| Compound | Symmetry | Method | Remark | Result | experiment |
|---|---|---|---|---|---|
| cubic GaN (100)/tetragonal K2HgO2 (001) heterointerface | - | r²SCAN+rVV10 with HSE06 band edges | - | band offset VBM(GaN) − VBM(K2HgO2) 1.93 eV; band offset CBM(GaN) − CBM(K2HgO2) 1.65 eV | - |
| tetragonal Mo5Si3 (110) on top of trigonal SrMg2Bi2 (0001) | - | r²SCAN+rVV10 | this method failed a lab check: work of separation | ideal work of separation (W_sep) 1.60 J m-2 | - |
| tetragonal SrMoO4 (001)/cubic GaAs (100) heterointerface | - | r²SCAN+rVV10 with HSE06 band edges | - | band offset VBM(SrMoO4) − VBM(GaAs) -4.43 eV; band offset CBM(SrMoO4) − CBM(GaAs) -0.549 eV | - |
| GaN/AlN, strained to Al0.5Ga0.5N (0001) | - | HSE06 with spin–orbit coupling | - | band offset CBM(AlN) − CBM(GaN) 1.39 eV; calculated band gap of GaN 3.29 eV; calculated band gap of AlN 5.36 eV | the interface of GaN with AlN: conduction band offset = 2.05 eV (in size, (0001) face) |
| cubic HfC (100) on top of orthorhombic ScAlN2 (110) [wurtzite (10-10)], lattice match 2 | - | r²SCAN+rVV10 | - | d_min (film–substrate) 2.17 Å; interface dipole barrier 0.844 eV | - |
| zinc-blende ZnTe (100)/cubic Si (100) heterointerface | - | r²SCAN+rVV10 with HSE06 band edges | - | band offset VBM(ZnTe) − VBM(Si) -0.574 eV; band offset CBM(ZnTe) − CBM(Si) 0.344 eV | the interface of Si with ZnTe: valence band offset = 0.85 eV (in size), conduction band offset = 0.3 eV (in size, amorphous Si on cleaved ZnTe, photoemission) |
| CaAgTl(11-22) | #187 | r2SCAN | - | E_vac − EF 3.3 eV | - |
| P63/mmc Ta2AlC(0001) on P63/mmc MnTe(10-12), fit 2 | - | r²SCAN+rVV10 with HSE06 band edges | this method failed a lab check: a barrier's change between two metals on one substrate | electron injection barrier 0.331 eV; hole injection barrier 0.734 eV | - |
| hexagonal C (0001) on top of hexagonal WS2 (0001) | - | r²SCAN+rVV10 | this method failed a lab check: work of separation | ideal work of separation (W_sep) 0.375 J m-2 | - |
| Al2O3 covered by Mn | - | r2SCAN | a learned potential made the glass; this method failed a lab check: effective work function on HfO₂ | Φm,eff 4.24 eV | - |
| a-SiO2/a-HfO2 interface with B–La oxide interlayer (cation ratio 50:50) | - | r2SCAN | a learned potential made the glass | threshold voltage shift -0.439 V; additional thickness 2.54 Å; E_form per cation w.r.t. crystalline oxide -0.340 eV | - |
| Fm-3m LiBr(110) on F-43m TmNiSb(110) | - | r²SCAN+rVV10 with HSE06 band edges | 4f levels left out | band offset VBM(LiBr) − VBM(TmNiSb) -4.22 eV; band offset CBM(LiBr) − CBM(TmNiSb) 1.53 eV | - |